atomic Cl adsorbed on Si-terminated C49-TiSi2(021) (axes a < c < b); r2SCAN+rVV10//rev-vdW-DF2 (remark: the same calculation in rev-vdW-DF2 missed its lab check on binding energies); harmonic free energy of adsorption at 10 Pa and 200 °C: -2.85 eV; harmonic free energy of adsorption at 10 Pa and 300 °C: -2.64 eV; harmonic free energy of adsorption at 10 Pa and 400 °C: -2.43 eV
CH₃CHNCH₃ adsorbate on Si-terminated RhSi(011) with the MnP structure (lattice axes b < a < c); optB88-vdW//rev-vdW-DF2 (remark: the same calculation in rev-vdW-DF2 missed its lab check on binding energies); harmonic free energy of adsorption at 10 Pa and 200 °C: -0.31 eV; harmonic free energy of adsorption at 10 Pa and 300 °C: -0.05 eV; harmonic free energy of adsorption at 10 Pa and 400 °C: 0.20 eV
NH₃ adsorbate on Pt(111); RPBE//rev-vdW-DF2 (remark: the same calculation in rev-vdW-DF2 missed its lab check on binding energies); harmonic free energy of adsorption at 10 Pa and 200 °C: 0.53 eV; harmonic free energy of adsorption at 10 Pa and 300 °C: 0.75 eV; harmonic free energy of adsorption at 10 Pa and 400 °C: 0.96 eV
adsorbed CH₃CCH on the Mo–Si-terminated t-MoSi₂(110) surface (t = tetragonal); optB88-vdW//rev-vdW-DF2 (remark: the same calculation in rev-vdW-DF2 missed its lab check on binding energies); harmonic free energy of adsorption at 10 Pa and 200 °C: -1.51 eV; harmonic free energy of adsorption at 10 Pa and 300 °C: -1.24 eV; harmonic free energy of adsorption at 10 Pa and 400 °C: -0.96 eV
SiF₄ adsorbate on Ru(0001); r2SCAN+rVV10//rev-vdW-DF2 (remark: the same calculation in rev-vdW-DF2 missed its lab check on binding energies); harmonic free energy of adsorption at 10 Pa and 200 °C: 0.74 eV; harmonic free energy of adsorption at 10 Pa and 300 °C: 0.94 eV; harmonic free energy of adsorption at 10 Pa and 400 °C: 1.15 eV
P(CH₃)₃ adspecies on the Al termination of CuAl₂(001) (theta phase); r2SCAN+rVV10//rev-vdW-DF2 (remark: the same calculation in rev-vdW-DF2 missed its lab check on binding energies); harmonic free energy of adsorption at 10 Pa and 200 °C: -0.09 eV; harmonic free energy of adsorption at 10 Pa and 300 °C: 0.15 eV; harmonic free energy of adsorption at 10 Pa and 400 °C: 0.39 eV
PhEt adsorbed on Mo(110), PhEt: ethylbenzene; optB88-vdW//rev-vdW-DF2 (remark: the same calculation in rev-vdW-DF2 missed its lab check on binding energies); harmonic free energy of adsorption at 10 Pa and 200 °C: -1.17 eV; harmonic free energy of adsorption at 10 Pa and 300 °C: -0.88 eV; harmonic free energy of adsorption at 10 Pa and 400 °C: -0.60 eV
HN(CH3)2 adsorbed on Ni/Si-terminated NiSi(111); RPBE//rev-vdW-DF2 (remark: the same calculation in rev-vdW-DF2 missed its lab check on binding energies); harmonic free energy of adsorption at 10 Pa and 200 °C: 0.61 eV; harmonic free energy of adsorption at 10 Pa and 300 °C: 0.87 eV; harmonic free energy of adsorption at 10 Pa and 400 °C: 1.12 eV